crystal; space group; theory; ΔHf [eV/atom]
Ge5P8Si; Pm, no. 6; GGA-PBEsol; 0.2
SrCaF4; P4/mmm; GGA-PBE; -3.9